Computed values

When B4Li7NaO10 (P1, triclinic) is calculated with MACE-MPA-0 (machine-learned potential), the atomic volume is 9.9 Å^3/atom. We ran LDA on ordered InSe0.5S0.5 (P63mc, hexagonal) and found that its hole eff. mass (directional harmonic avg.) is 0.129 m₀. When S substituting for Br (next to 1 Cr and 2 Cu) in CuCrBr4 (P2/m) (1 in 16) is calculated with r2SCAN, the density of states within about 0.4 eV of the Fermi energy is 0.438 states/eV per atom, the spin polarization near EF is 86.63 %, the total spin magnetic moment of the cell is 11 μB and the largest local magnetic moment (spin contribution) is 3.025 μB. When a 2D slab of ordered In0.25Ga0.75Se is calculated with HSE06 (remark: doubtful), the ionization potential is 6.27 eV. When a (001) film of AuO2 (about 7 Å thick, with Cu for the outermost Au) is calculated with PBE+D3(BJ), the vacuum work function is 6.76 eV. We ran HSE06@PBE on a 2D slab of ordered W0.5Mo0.5Te2 (Pmmn, orthorhombic) (1 monolayer) and found that its computed energy band gap is 1.57 eV. When Li(i)^{×} in ordered GaP0.5Sb0.5 (R3m, rhombohedral) (32-atom supercell, referenced to the pure elements) is calculated with PBE (remark: doubtful), the formation energy is -0.05 eV. When the O4TaW(110) surface (I41md, tetragonal) (film thickness 9.8 Å) is calculated with PBE, the density of states within about 0.2 eV of the Fermi energy is 0.280 states/eV per atom. When the Ga3Os(001) surface (P42/mnm, tetragonal) (film thickness 6.7 Å) is calculated with r2SCAN, the vacuum work function is 4.65 eV. We ran PBEsol on a neutral Li interstitial in In2Ga3N5 (R3m) (30-atom cell) and found that its max. displacement of host atoms is 0.125 Å. When the (001) surface of PtPdSe4 (P21/c) (5.9 Å film) is calculated with PBE, the ionization potential is 5.16 eV. We ran PBE on ordered InP0.5Sb0.5 (R-3m, rhombohedral) and found that its lowest q = 0 optical phonon frequency ν_opt (minus sign if imaginary) is 68.65 cm-1. We ran PET-MAD-S 1.6 (machine-learned potential) on C5Si3W2 (P3m1, trigonal) and found that its shear modulus (VRH average) is 117.7 GPa, its aggregate Young's modulus Y (VRH) is 302.1 GPa, its elastic modulus C11 is 408.9 GPa, its elastic modulus C12 is 139.3 GPa, its elastic modulus C13 is 125.0 GPa and its elastic modulus C33 is 501.1 GPa. We ran PBEsol on the GeSiTi(010) surface (Fdd2, orthorhombic) (film thickness 10.8 Å) and found that its surface energy γ is 1.96 J/m2. We ran PBE+D3(BJ) on a 2D slab of Cu2S2Se2W (P2, monoclinic) (2-layer-thick film) and found that its EA is 4.12 eV. We ran PBEsol+D3(BJ) on the (110) surface of MgO (Fm-3m) (6.0 Å film) and found that its surface energy γ is 2.99 J/m2. Experimentally, MgO (Fm-3m) has a mean surface energy of 1.04 J/m² (powder, heat of solution).